Computed values

At the r2SCAN+U level, In3VO6 (R-3, no. 148) shows a magnetization of 0.19 T.

At the r2SCAN level, Co4SbAs3 (Pm) (remark: metallic, and in good metals electrons carry most of the heat) shows a K/μ of 1.66, a longitudinal wave velocity of 5.01 km/s, a transverse wave speed c_T of 2.90 km/s, an average sound velocity of 3.22 km/s, a Debye temperature of 394 K and a minimum lattice thermal conductivity κ_min of 1.0 W/m·K.

At the r2SCAN+U level, Rb4VF6 (R-3c) shows an electron effective mass m* of 0.56 mₑ.

At the r2SCAN level, Ca2YTaN4 (P2/m, no. 10) shows a heat of formation of -1.54 eV atom⁻¹.